Crystal; Case; Theory; Remark; Result
hydroxylated α-cristobalite SiO₂(101) (single silanols, 4.9 OH/nm²); "reaction O-SiMe2Cl* + NH3 → O-SiMe2(NH2)* + HCl (co-reactant's ligand exchange; following O-H* + SiMe2Cl2 → O-SiMe2Cl* + HCl; the grafted Si is bonded to one O of the surface), 1.63 nm² cell"; rev-vdW-DF2//r2SCAN+rVV10; not checked against measurements; "adsorption energy before reaction (negative if bound) -0.67 eV; reaction energy (from the separated reactants to the separated products) 0.34 eV; reaction energy (from the separated reactants to the separated products, at the best site found) 0.25 eV; reaction energy (from the separated reactants to the adsorbed products, before desorption) -0.18 eV; desorption energy of the gaseous product 0.52 eV"
Si(111):H (1 H per top Si); etch step (*Si)3Si(CH3) + HF(g) → (*Si)2SiF(CH3) + *SiH (HF breaking the Si-Si back bond), 1.15 nm² cell; rev-vdW-DF2//r2SCAN+rVV10; not checked against measurements; "adsorption energy before reaction (negative if bound) -0.16 eV; reaction energy (from the separated reactants to the product) -0.11 eV"
β-Si3N4(0001) with 6.0 NH2 and 6.0 NH per nm²; reaction N-H* + Sb(NMe2)3 → N-Sb(NMe2)2* + HNMe2 (first ligand exchange), 1.50 nm² cell; r2SCAN+rVV10; not checked against measurements; "adsorption energy before reaction (negative if bound) -0.66 eV; reaction energy (from the separated reactants to the separated products) -0.51 eV; reaction energy (from the separated reactants to the separated products, at the best site found) -0.57 eV; reaction energy (from the separated reactants to the adsorbed products, before desorption) -0.15 eV"
amorphous AlOF; ligand transfer F* + AlCl3 → Cl* + AlFCl2, which hands Cl to a top Al atom (originally bonded to 4 F and 2 O), 1.39 nm² cell; rev-vdW-DF2//r2SCAN+rVV10; "not checked against measurements; one site of one small amorphous model; the starting site has a lower form"; "adsorption energy before reaction (negative if bound) -1.45 eV; reaction energy (from the separated reactants to the separated products) 0.08 eV; reaction energy (from the separated reactants to the adsorbed products, before desorption) -1.44 eV; desorption energy of the gaseous product 1.51 eV"
Ge(100) (2×1) surface with two H per dimer, one on each dimer atom; reaction Ge-H* + ZnEt2 → Ge-Et* + ZnHEt (ligand's swap with surface hydrogen), 1.28 nm² cell; RPBE//r2SCAN+rVV10; not checked against measurements; "adsorption energy before reaction (negative if bound) 0.48 eV; reaction energy (from the separated reactants to the separated products) 0.01 eV; reaction energy (from the separated reactants to the separated products, at the best site found) 0.06 eV; reaction energy (from the separated reactants to the adsorbed products, before desorption) 0.27 eV; desorption energy of the gaseous product -0.26 eV"
clean InAs(001) β2(2×4); reaction SiH4(g) → SiH3* + H* (dissociative adsorption) at the two atoms of one dimer (bare As and bare As), the dimer is a top one, 2.96 nm² cell; HSE06-D3(BJ)//r2SCAN+rVV10; not checked against measurements; "adsorption energy before reaction (negative if bound) -0.43 eV; reaction energy (from the separated reactants to the product) 0.03 eV"
hydroxylated bixbyite In₂O₃(111), OH_br density = 3.4 nm⁻² (br = bridging); "reaction O-InCl2* + H2O → O-InCl(OH)* + HCl (co-reactant's ligand exchange; following O-H* + InCl3 → O-InCl2* + HCl; the grafted In is bonded to one O and one OH of the surface), 1.78 nm² cell"; r2SCAN+rVV10; not checked against measurements; "adsorption energy before reaction (negative if bound) -1.17 eV; reaction energy (from the separated reactants to the separated products) 0.88 eV; reaction energy (from the separated reactants to the adsorbed products, before desorption) 0.57 eV; desorption energy of the gaseous product 0.31 eV"
fluorinated β-Ga2O3(010), with 2.9 terminal F and 8.7 bridging F per nm²; etch step HCl(g) → Cl (on 1 Ga) + H (on 1 O) (HCl splitting its H-Cl bond, starting over Ga and O), 1.37 nm² cell; r2SCAN+rVV10; "not checked against measurements; the surface is metastable, as it has a lower form"; "adsorption energy before reaction (negative if bound) -0.76 eV; reaction energy (from the separated reactants to the product) -0.75 eV; energy of the same dissociation (from the separated reactants to its lowest product found, which may be bonded otherwise than in the equation) -1.10 eV"
Cl-covered Ge(001)-2×1; reaction GeCl2(g) + Cl* → GeCl3* (insertion in a surface bond) at a surface Sn atom next to Ge, 2.56 nm² cell; rev-vdW-DF2//r2SCAN+rVV10; not checked against measurements; "adsorption energy before reaction (negative if bound) -0.41 eV; reaction energy (from the separated reactants to the product) -0.46 eV"
4H-SiC(0001):H, one H atom per outermost Si; reaction Si-H* + SiH3(NiPr2) → Si-SiH3* + HNiPr2 (ligand exchange on a hydrogen-ended surface), 0.98 nm² cell; RPBE//r2SCAN+rVV10; "not checked against measurements; on the hexagonally stacked one of this polytype's two terraces"; "adsorption energy before reaction (negative if bound) 0.25 eV; reaction energy (from the separated reactants to the separated products) 0.37 eV; reaction energy (from the separated reactants to the adsorbed products, before desorption) 0.69 eV; desorption energy of the gaseous product -0.32 eV"
clean AlN(11-20); "reaction AlCl3(g) → AlCl2* + Cl* (dissociative adsorption; AlCl2 goes to the N atom and Cl to the Al atom) at two bonded surface atoms (bare Al and bare N), 1.07 nm² cell"; r2SCAN+rVV10; not checked against measurements; "adsorption energy before reaction (negative if bound) -3.87 eV; reaction energy (from the separated reactants to the product) -2.57 eV"
bare (112̄0) face of GaN; "reaction AsH3(g) → AsH2* + H* (dissociative adsorption; AsH2 goes to the Ga atom and H to the N atom) at two bonded surface atoms (bare Ga and bare N), 1.14 nm² cell"; r2SCAN+rVV10; not checked against measurements; "adsorption energy before reaction (negative if bound) -0.87 eV; reaction energy (from the separated reactants to the product) -1.81 eV"